Computed values

At the rVV10 level, Sr2CuI6 (C2/m) shows a density of electronic states g(E) within roughly 0.2 eV on either side of the Fermi level of 0.648 states/eV per atom, a spin polarization ratio near the Fermi energy of -15.42 % and a highest spin magnetic moment among all atomic sites of 0.255 Bohr magnetons.
According to PET-OMAD-S (machine-learned potential), Ti3Sn (Pm-3n) has a Hill shear modulus of 32.68 GPa, a Young's modulus E in the Hill approximation of 89.21 GPa, a C11 of 186.3 GPa, a C12 of 71.72 GPa, a C44 of 22.03 GPa and a Poisson's ratio (Hill) of 0.365.
At the DFT-HSE06 level, Ni4PtAl5 (P4/mmm) shows a formation energy per atom of -0.8 eV per atom.
According to DFT-r2SCAN, Na2HfF6 (P-31m) (remark: without LO-TO splitting) has a highest phonon wavenumber at q = 0 (without LO–TO splitting) of 589 cm⁻¹.
At the DFT-PBEsol level, CdSnPAs (I212121) (+1% (100) biaxial strain) shows an elastic strain energy of 1.168 meV per atom and a direction-averaged in-plane stress σip (positive for tension) of 0.696 GPa.
At the DFT-HSE06 level, BaPd2Sn2 (C2/m) shows a formation energy per atom of -0.8 eV per atom.
At the rVV10 level, ZnN6 (P21/c) (+1.5% [010] uniaxial strain, lateral dimensions fixed) (remark: without LO-TO splitting) shows a highest phonon wavenumber at q = 0 (without LO–TO splitting) of 2175 cm⁻¹.
According to TASK, Na2AsPS4 (P1) has a hole effective mass mh* harmonically averaged over directions of 1.338 m0.
According to DFT-PBEsol, Co3In2Ge (Cmmm) has a lowest optical phonon frequency at Γ (imaginary shown as negative) of 77.58 cm⁻¹.
According to optB88-vdW, Hg3As2BrCl (P1) has a theoretical band gap Eg of 0.6 eV.
At the SevenNet-l3i5 (machine-learned potential) level, BaLaNi2As2 (P-3m1) shows a lowest optical phonon frequency at Γ (imaginary shown as negative) of 64.84 cm⁻¹.
According to r²SCAN+D3(BJ), NbOClBr2 (C2) (-0.8% [100] uniaxial strain) has a lattice parameter a of 12.90 Å, a unit cell dimension b of 3.900 Å, a c-axis length of 11.24 Å, a ρ of 4.025 g/cm3, an avg. NN distance rNN of 2.194 Å and a minimum first-shell distance around Nb of 1.778 Å.
According to B1WC, HfTi2S6 (P-31m) (-1% (0001) biaxial strain) has a theoretical direct band gap of 1.592 eV.
At the M11 level, Cs2FeCdC6N6 (Fm-3m) (under 8 GPa) shows a theoretical direct band gap of 10.79 eV.
According to DFT-HSE06, Bi2TlO4F (C2/m) has a theoretical direct band gap of 2.715 eV.
According to DFT-PBEsol, Li2Ta2SeS3 (P3m1) has a formation energy per atom of -1.3 eV per atom.